compound; symmetry; case; theory; remark; result
reaction Co(tmeda)Cl2* + Si* → Co(tmeda)Cl* + SiCl* on Co/Si-terminated CoSi(100); -; tmeda: tetramethylethylenediamine; harmonic transition-state theory on optB88-vdW//rev-vdW-DF2; the same calculation in rev-vdW-DF2 missed its lab check on barriers; "base-10 logarithm of the per-site forward rate constant in s⁻¹ at 200 °C and unit coverages 8.8; base-10 logarithm of the per-site forward rate constant in s⁻¹ at 300 °C and unit coverages 9.5; base-10 logarithm of the per-site forward rate constant in s⁻¹ at 400 °C and unit coverages 10.0; log10 of the reverse rate constant in s⁻¹ at 300 °C, per site at unit coverages 11.1"
Ru in place of one Ni atom 1.7 Å below the ferromagnetic Ni(100) surface; -; -; r2SCAN+rVV10 on rescaled rev-vdW-DF2 geometries; the same calculation in rev-vdW-DF2 missed its lab check on pure metals; "reaction energy for substituting Ru for Ni, consuming solid Ru and forming ferromagnetic solid Ni 0.41 eV; seg. energy (ref. like site at depth 5.2 Å, negative favors this site) -0.01 eV"
clean Si-Co-Si trilayer-terminated CoSi2(111) with adsorbed Si2Cl6; -; coverage 0.91 per nm², reacted: split into Si2Cl5 (on Co) and Cl (on Co and Si), 1 Si-Cl bond opened; rev-vdW-DF2; "not checked against measurements; other products may be lower"; adsorption energy with surface reaction, referenced to the gas-phase molecule (exothermic negative) -1.41 eV
hexafluoroacetylacetone (enol) adsorbed on amorphous SiO2 with 4.1 OH per nm²; -; 0.69 intact molecules per nm²; RPBE-D3//r2SCAN+rVV10; "the same calculation in r2SCAN+rVV10 missed its lab check; one small patch, and a learned potential made the glass; the surface is metastable, as it has a lower form"; adsorption energy, defined as E(adsorbate/surface) − E(surface) − E(free adsorbate) -0.76 eV
SnH4 on the bare copper (111) surface; -; coverage 1.14 per nm², reacted: split into SnH2 (on Cu) and 2 × H (on Cu), 2 Sn-H bonds opened; r2SCAN+rVV10; -; "shortest Sn_ads–Cu_surf bond distance 2.59 angstrom; shortest H_ads–Cu_surf bond distance 1.71 angstrom"
ZrF4 (bulk); C2/c; etch reaction ZrF4(s) + H2(g) → ZrHF3(g) + HF(g); ωB97M-V//r2SCAN+rVV10; only r2SCAN+rVV10 has a lab check's verdict; total reaction energy per atom removed 4.73 eV
decomposition of chemisorbed or physisorbed HCN to surface-bound CH and N on Al/Sc-terminated Al3Sc(111); -; -; harmonic transition-state theory on r2SCAN+rVV10//rev-vdW-DF2; the same calculation in rev-vdW-DF2 missed its lab check on barriers; "log₁₀ of the forward rate constant kf (s⁻¹) at 200 °C 7.1; log₁₀ of the forward rate constant kf (s⁻¹) at 300 °C 8.2; log₁₀ of the forward rate constant kf (s⁻¹) at 400 °C 9.0; log10 of the reverse rate constant in s⁻¹ at 300 °C, per site at unit coverages 2.9; log10 γ at 300 °C, γ = reaction probability per gas-surface collision 0.0"
single In_Ir defect on a site 4.6 Å under the stepped (211) surface of Ir; -; -; BEEF-vdW on rescaled rev-vdW-DF2 geometries; the same calculation in rev-vdW-DF2 missed its lab check on pure metals; In-on-Ir defect formation energy E_f (chemical potentials: gas-phase InH3 − 3/2 H2 for In, elemental solid for Ir) -1.21 eV
gas-phase reaction Al(C2H5)2(CH3O) → AlH(C2H5)2 + HCHO; -; -; r2SCAN+rVV10//PBE0-D3(BJ); "the same calculation in ωB97M-V missed its lab check on main-group barriers; the saddle lies below the separated products"; ΔH‡(298 K), single step 179.6 kJ mol⁻¹
hydrogen-covered silicon (001)-2×1 surface with a single subsurface tin atom immediately under the reacting site; -; reaction H* + H* → H2(g) (recombinative desorption) at neighbouring atoms of two dimers in one row (Si-H and Si-H), 2.36 nm² supercell; RPBE//r2SCAN+rVV10; not checked against measurements; "reaction energy ΔEr to the isolated products 2.10 eV; ΔE(ads. products), pre-desorption reaction energy 2.12 eV; energy needed to release the adsorbed product into the gas phase -0.03 eV"
amorphous TiO2 with 4.1 OH per nm²; -; reaction O-H* + Ru(EtCp)(NC4H4) → O-Ru(NC4H4)* + EtCpH (Ru(EtCp)(NC4H4) = (ethylcyclopentadienyl)(pyrrolyl)ruthenium), 1.46 nm² cell; rev-vdW-DF2//r2SCAN+rVV10; "not checked against measurements; one patch of a glass that a learned potential made; other bonds change too"; "net reaction energy with reactants and products at infinite separation 3.15 eV; energy cost of desorbing the volatile by-product 3.06 eV"
short-circuited capacitor of tetragonal P4mm BaTiO3(001) with TiC(001) electrodes; -; 17 cation planes thick, ending in TiO2, rock-salt TiC strained to fit the film, abrupt single-domain model; PBEsol on r2SCAN+rVV10 geometries; "the same calculation in r2SCAN+rVV10 missed its lab check; the electrode is strained by up to 8.2%; carriers spilled into the film in r2SCAN+rVV10, so barriers and fields reflect a pinned band edge, not the interface; includes any change in the interface's bonding"; change in the interfacial barrier EC − EF on ferroelectric switching (P away from minus toward the electrode) 0.72 eV